## gas-phase reaction Ru(chd)(CO)3 → Ru(CO)3 + chd, chd: 1,3-cyclohexadiene
a collision-limit estimate on ωB97M-V//PBE0-D3(BJ) results
remark: not checked against measurements
log10 of the upper-bound first-order rate constant (s⁻¹) in the high-pressure limit at 200 °C: -9.1
log10 of the upper-bound first-order rate constant (s⁻¹) in the high-pressure limit at 300 °C: -3.9
log10 of the upper-bound first-order rate constant (s⁻¹) in the high-pressure limit at 400 °C: -0.2

## gas-phase dissociative electron attachment e⁻ + Si(nBu)F2 → SiF2⁻ + nBu
r2SCAN-D4//ωB97X-D3(BJ) results
remark: not checked against measurements
thermochemical threshold E<sub>th</sub>(0 K): 1.27 eV

## Si (Fd-3m), perfect screw dislocation, Burgers vector 1/2⟨110⟩, line along ⟨110⟩, core structure: glide set, reconstructed with a double period, dipole array with cores 19 Å apart
r²SCAN results
remark: not checked against measurements
minimum bond angle at the core: 92 degrees
maximum bond angle at the dislocation core: 126 degrees
lowest Voronoi volume change per atom with respect to the bulk, dislocation core: -3.7 %
maximum change in atomic Voronoi volume relative to bulk at the dislocation core: 5.0 %

## the gas-phase dissociative ionization e⁻ + TeMeBr → TeBr + CH3⁺ + 2 e⁻
ωB97M-V//ωB97X-D3(BJ) results
remark: not checked against measurements
thermochemical threshold E<sub>th</sub>(0 K): 11.91 eV

## one Sn atom on free-standing pristine monolayer 1H-MoSe2, where it lands
r2SCAN+rVV10 results
remark: this method missed its lab check
out-of-plane distance from the center plane of the sheet: 4.28 angstrom

## β-Si<sub>3</sub>N<sub>4</sub> (P6<sub>3</sub>/m), complex of carbon replacing nitrogen and phosphorus replacing silicon, lowest formation energy configuration for each q
HSE results
remark: the supercell may bias an open shell's anisotropy; not checked against measurements
∂E^f/∂ε<sub>biax</sub>, (001) plane, tensile ε > 0, q = +1, E<sub>F</sub> = VBM: -120 meV/%
strain derivative of the defect formation energy for uniaxial stress along [100] (tensile strain positive), charge state +1, E<sub>F</sub> at the VBM, minimum over defect orientations: -50 meV/%
max. dE_f/dε over orientations (uniaxial stress ∥ [100], tensile ε > 0, q = +1, E<sub>F</sub> = E<sub>VBM</sub>): -27 meV/%

## the gas-phase dissociative ionization e⁻ + EtC≡CEt → CH3CH2CCCH2CH2⁺ (rearranged) + H + 2 e⁻, parent molecule: 3-hexyne
CCSD(T)//ωB97X-D3(BJ) results
thermochemical threshold E<sub>th</sub>(0 K): 10.97 eV

## unsupported (100) nanosheet comprising 6 cationic layers of orthorhombic Pca21-Hf<sub>0.5</sub>Zr<sub>0.5</sub>O<sub>2</sub>, polar c axis, alternating Hf and Zr planes, relaxed in-plane lattice parameters, as-cut areas used, clean surfaces labeled by the as-cut polarization
r2SCAN+rVV10 results
remark: not checked against measurements; the film left that phase as it relaxed, and what it became depends on the search
surface excess energy per unit area relative to the parent crystal, averaged over both sides: 1.445 J m-2
energy difference E − E<sub>m</sub> (m: bulk monoclinic P21/c phase): 422.0 meV per cation
vacuum level of the positively polarized surface relative to the negatively polarized surface: -0.01 eV

## an isolated pair of neutral Al and Pb atoms, lowest electronic state found, spin-unrestricted
scalar-relativistic Hartree-Fock results
remark: unlike r2SCAN's
N↑ − N↓ at 2 Å separation: 3

## Q³ α-cristobalite SiO<sub>2</sub>(101) surface (4.9 SiOH nm⁻²), band of the bend of OH bonded to Hf and Si (mixed with the bend of OH bonded to Si; motion of the slab's own bonds; 2 modes per cell) at the reacting site before the step Hf-O-H* + SiH3(NiPr2) → Hf-O-SiH3* + HNiPr2 (earlier: HfCl4 binds at O-H and loses Cl as HCl, then H2O replaces the grafted group's Cl with OH, releasing HCl (three times)), cell covering 1.6 square nanometres
rev-vdW-DF2 results
remark: not checked against measurements
surface-normal component of the infrared intensity per cell: 15 km/mol

## gas-phase reaction Ga(NMe2)2(OH) → Ga(NMe2)2 + OH
a collision-limit estimate on ωB97M-V//PBE0-D3(BJ) results
remark: not checked against measurements
log10 of the upper-bound first-order rate constant (s⁻¹) in the high-pressure limit at 200 °C: -30.2
log10 of the upper-bound first-order rate constant (s⁻¹) in the high-pressure limit at 300 °C: -21.8
log10 of the upper-bound first-order rate constant (s⁻¹) in the high-pressure limit at 400 °C: -15.9

## a-InGaZnO<sub>4</sub> at a low density of 5.53 g/cm³, O atom (bonded to 3 In and 1 Ga; 3.49 Å from the defect) at an O vacancy (charge 0; the missing O was bonded to 3 In and 1 Ga; nearest metals In at 1.5 Å, Ga at 1.8 Å, In at 2.6 Å, In at 2.7 Å and Ga at 3.2 Å)
r²SCAN results
remark: such values missed their lab check; a learned potential made the glass; includes a lasting rearrangement of the glass
¹⁷O quadrupolar coupling constant C_Q: -2.45 MHz
quadrupole asymmetry parameter η: 0.64

## O vacancy with added N near the amorphous Al<sub>2</sub>O<sub>3</sub>/amorphous InGa<sub>3</sub>Zn<sub>2</sub>O<sub>8</sub> interface, depth in a-Al<sub>2</sub>O<sub>3</sub> = 5.2 Å, relative to interface 1
HSE results
remark: one site in one model; a lower structure may be missing; not checked against measurements
passivation reaction energy at the midgap Fermi level of amorphous InGa<sub>3</sub>Zn<sub>2</sub>O<sub>8</sub>, chemical potential set by N<sub>2</sub> molecules (negative if exothermic): 2.45 eV
reaction energy of passivation by NH<sub>3</sub> with release of 3/2 H<sub>2</sub>, Fermi level at midgap of amorphous InGa<sub>3</sub>Zn<sub>2</sub>O<sub>8</sub> (negative = exothermic): 3.57 eV

## ordered Ga<sub>0.125</sub>Al<sub>0.875</sub>N (Cm), silicon replacing aluminum, ordered alloy, Wyckoff position 4b coordinated by 4 N atoms at 1.89 Å on average, using elemental reservoirs
HSE results
remark: not checked against measurements
defect formation energy at mid-gap: 0.55 eV
lowest-formation-energy charge state at midgap: 1 e
formation energy (charge +1, Fermi level at VBM): -2.07 eV

## 4H-SiC, tantalum replacing carbon, 4H phase, Ta displaced from the quasi-cubic C site on relaxation, +1 charge state, 1×10²⁰ defects per cm³, without phonon-electron scattering
PBEsol (partly with r2SCAN force constants) + T-matrix and Boltzmann transport results
remark: the same calculation in r2SCAN missed its lab check on dopants that give free carriers; the defect's scattering is probably a little low; from a small supercell, whose images affect the defect strongly
avg. phonon-defect scattering rate (ΔIFC only, f = 2 THz): 0.52 ns⁻¹
avg. phonon-defect scattering rate (ΔIFC only, f = 3 THz): 3.0 ns⁻¹
avg. phonon-defect scattering rate (ΔIFC only, f = 4 THz): 12 ns⁻¹
avg. phonon-defect scattering rate (ΔIFC only, f = 6 THz): 240 ns⁻¹
avg. phonon-defect scattering rate (ΔIFC only, f = 8 THz): 190 ns⁻¹
avg. phonon-defect scattering rate (ΔIFC only, f = 12 THz): 150 ns⁻¹

## bare a-Al<sub>2</sub>O<sub>3</sub>, Cl atom (in Cl3Ti; bonded to Ti; Cl-Ti 2.22 Å) of reacted TiCl4 (split into Cl3Ti (on Al and O) and Cl (on Al)), coverage = 0.90/nm2
HSE06 ΔSCF on r2SCAN+rVV10 geometries results
remark: not checked against measurements; one small patch, and a learned potential made the glass; other products may be lower
Cl 2p3/2 binding energy shift relative to Cl bonded to Ti in gas-phase TiCl<sub>4</sub>: -1.16 eV

## bare Ru(0001), reaction [C2H5O]* + Hf(NMe2)4 → NMe2* + [C2H5O]Hf(NMe2)3 (Hf(NMe2)4 = tetrakis(dimethylamido)hafnium) at a full inhibitor layer of ethanol (bound by EtOH → C2H5O* + ½ H2; 5.7 per nm²), 1.57 nm² cell, gas at 10 Pa
transition-state theory on r2SCAN+rVV10 results
remark: not checked against measurements; from a constrained structure, not a true saddle; the top may be a constrained point on the way into the layer; with estimated vibrations
log10 of the attempt frequency for reaction from the adsorbed state in s⁻¹ at 250 °C: 9.0
lg(k/s⁻¹) for the reaction starting from the adsorbed state, 250 °C: -7.7

## wz-GaN:Zn,Ge with 8.33% Zn and 8.33% Ge as percentages of all cation sites, single-domain, fully relaxed Ga<sub>40</sub>Zn<sub>4</sub>Ge<sub>4</sub>N<sub>48</sub> supercell, one special quasi-random structure
DFT-LDA results
remark: not checked against measurements
second-order elastic constant C11: 356 GPa
second-order elastic constant C12: 136 GPa
second-order elastic constant C13: 100 GPa
second-order elastic constant C33: 394 GPa
second-order elastic constant C44: 93 GPa

## wurtzite-structure GaN with 8.33% of its cation sites occupied by Y, (0001) film, biaxial strain ε = +2%, one quasi-random cation arrangement in a Ga<sub>44</sub>Y<sub>4</sub>N<sub>48</sub> cell
DFT-LDA results
remark: not checked against measurements
unit-cell dimension a: 3.270 angstrom
cell length c: 5.104 angstrom

## Si2 Ti1(010) (Fddd), outer planes as cut: Si/Ti/Si/Si at depths of 0.0/0.7/1.4/2.1 Å, axes: 4.8 × 8.3 × 8.5 Å
optB88-vdW//rev-vdW-DF2 results
remark: not checked against measurements
electron work function: 4.71 eV
measured: Si2 Ti1 (Fddd): work function 4 eV (approximate mid-value of reported values)

## cyclo[CCCH<sub>2</sub>CH<sub>2</sub>CCHCH<sub>2</sub>CH](ads) + O(ads) → cyclo[CCCH<sub>2</sub>CH<sub>2</sub>CCCH<sub>2</sub>CH](ads) + OH(ads) on Rh(211)
harmonic transition-state theory on RPBE//rev-vdW-DF2 results
log₁₀(k<sub>1</sub>/s⁻¹), forward step, per site with θ = 1 for each adsorbed reactant, T = 200 °C: -2.9
log₁₀(k<sub>1</sub>/s⁻¹), forward step, per site with θ = 1 for each adsorbed reactant, T = 300 °C: -0.1
log₁₀(k<sub>1</sub>/s⁻¹), forward step, per site with θ = 1 for each adsorbed reactant, T = 400 °C: 1.9
base-10 logarithm of the per-site reverse rate constant in s⁻¹ at 300 °C and unit coverages: -5.0

## gaseous SnCl2(OiPr), name: dichloro(isopropoxo)tin
ωB97M-V//ωB97X-D3(BJ) results
remark: the ion is at best metastable
change in cation energy upon geometry optimization from the neutral structure: -1.00 eV

## AlMe3 adsorbed on Mo(110), with half a layer of O in threefold hollows (2×1), coverage 0.89 per nm², intact
r2SCAN+rVV10 results
remark: at best metastable, as a reacted form is lower in r2SCAN+rVV10
net charge of the adsorbed species by Bader partitioning: 0.26 e
ΔWF on adsorption: -0.21 eV

## gaseous Bi(OMe)2, name: dimethoxobismuth
ωB97M-V without VV10//ωB97X-D3(BJ) results
permanent electric dipole moment: 1.30 D

## the aqueous cleavage of the Si-O bond of Si(OH)3-OSiH3 (a cluster model of SiO2) by water (helped by H2PO4⁻), 3 further explicit waters, etchant at 1 mol/L, associative path
PBE0-D3(BJ)/SMD//B3LYP-D4 results
remark: this method missed its lab check
free energy of the product complex with respect to the isolated reactants at 25 °C: 17.3 kJ/mol

## rutile modification of TiO<sub>2</sub>, single-domain (001) film, 50% of the misfit to WO<sub>2</sub> accommodated elastically, I-4 structure, referred to ideal rutile axes a ≤ b, 0 K, constant-strain conditions
r2SCAN+rVV10 with PBEsol's Born charges and ε∞ results
remark: this method missed its lab check; undoped rutile TiO2 comes out much too soft
secant permittivity along the film normal between ±1 MV/cm: 187
out-of-plane induced polarization at 1 MV/cm: 16.47 μC/cm2
stored energy density at an out-of-plane field of 1 MV/cm: 8.40 J/cm³

## Ce-substituted InGaZnO<sub>4</sub> (R3m, 25% of the In sublattice, 3.1×10²¹ cm⁻³), non-SOC calculation, crystal with distinct Ga and Zn layers, ordered array of charge-neutral dopants, undoped lattice constants from r2SCAN
LAK on r2SCAN geometries results
remark: not checked against measurements; dopant states pin the Fermi level, so the carrier count is an estimate
penetration of the Fermi level into the conduction band: 0.598 eV

## Ba1 Pt1 Sb1 (P-6m2), r2SCAN-relaxed structure
r2SCAN + SOC results
remark: without dispersion, so weakly bound layers or chains may lie too far apart
v<sub>F</sub> (Fermi-surface average): 6.62 ×10⁵ m/s

## two-atom system of uncharged He and N in free space, lowest state found, V(r)/(Z_1Z_2e²/4πε_0r)
scalar-relativistic r2SCAN results
remark: not checked against measurements
screening function Φ(R = 0.6 Å): 0.0644
screening function Φ(R = 0.7 Å): 0.0425
screening function Φ(R = 0.8 Å): 0.0306
screening function Φ(R = 0.9 Å): 0.0247
screening function Φ(R = 1 Å): 0.0221
screening function Φ(R = 1.1 Å): 0.0213

## B4 ZnO, complex of copper replacing zinc and a vacant zinc site, charge +1, spin 2, about C1 symmetry, nucleus: O with 3 Zn at 2.00 to 2.02 Å, 3.87 Å from the atom with the most spin
DD-PBE0 on HSE06 geometries results
remark: the ground state is unsure; sensitive to the k-mesh
¹⁷O hyperfine coupling (A<sub>xx</sub> + A<sub>yy</sub> + A<sub>zz</sub>)/3: -12.9 MHz
A<sub>dip</sub>(¹⁷O) (A∥ = A<sub>iso</sub> + 2A_dip): -31.0 MHz
¹⁷O quadrupole coupling constant: -12.9 MHz
Voronoi spin population of the atom: 0.836 electrons

## Y dopant on the Hf site at the 180° (010) domain wall in orthorhombic Pca2_1 HfO<sub>2</sub>, with the tetragonal pattern reversed and the polar layers in register, which is locally Pbca, charge -1, defect at (0, 0, 0) of the non-polar parent's cell, one defect per 53 Å² of wall, wall moving with oxygen staying in its cation tetrahedron
PBEsol on r2SCAN+rVV10 geometries results
remark: not checked against measurements; uncorrected for its images' field, which can attract the wall
migration barrier for the domain-wall step through the defect, easier direction: 1.793 eV
domain-wall step barrier through the defect, harder direction: 1.832 eV
overall energy barrier for the domain wall to pass the defect, easier direction: 2.108 eV
overall energy barrier for the domain wall to pass the defect, harder direction: 2.145 eV

## N dangling bond bonded to two Si, close to the interface of Si<sub>3</sub>N<sub>4</sub> on polar GaN faces, 3.4 Å inside the a-Si<sub>3</sub>N<sub>4</sub> layer, measured from interface 2 with the N-face (000-1) of GaN
r²SCAN results
remark: one site in one model; shallow levels aren't counted
stable charge state at the VBM of GaN: 0.00 e
equilibrium charge state with E<sub>F</sub> at the conduction band edge of GaN: -1 e